DFT results

hexagonal Sc2WB6 (P6/mmm, no. 191); RPA@r2SCAN; E_form: -0.79 eV atom⁻¹
tetragonal TaZn2Si (P4/mmm, no. 123); AM05; E_form: -0.10 eV atom⁻¹
orthorhombic AuAsS (Pnma, no. 62); r²SCAN; E_form: 0.01 eV atom⁻¹
Sr2CN2BrI (Cm); PET-MAD-S 1.6 (machine-learned potential); E_form: -1.62 eV atom⁻¹
MnGa4 (Im-3m); LDA (remark: doubtful: it includes the strain energy of another functional's geometry); E_form: -0.19 eV atom⁻¹
orthorhombic SrCa2O3 (Immm, no. 71); RPA@r2SCAN; E_form: -2.93 eV atom⁻¹
BaSrMg (Imma); AM05 (remark: doubtful: it includes the strain energy of another functional's geometry); E_form: 0.04 eV atom⁻¹
rhombohedral ordered Ga0.5Al0.5BN2 (R3m, no. 160); mBEEF; E_form: -0.83 eV atom⁻¹
rhombohedral CdLaAg2 (R-3m, no. 166); LDA; E_form: -0.26 eV atom⁻¹
Ta2Ti3Ge (R-3m); r²SCAN; E_form: -0.12 eV atom⁻¹
orthorhombic Au2GeSSe2 (Cmc2_1, no. 36); PET-OMat-S (machine-learned potential) (remark: doubtful: it relaxed to a cell whose proportions differ from the given one's by over 8%); E_form: -0.18 eV atom⁻¹
orthorhombic ordered Cd0.75Zn0.25Te0.5S0.5 (Pmm2, no. 25); WC (remark: doubtful: it includes the strain energy of another functional's geometry); E_form: -0.48 eV atom⁻¹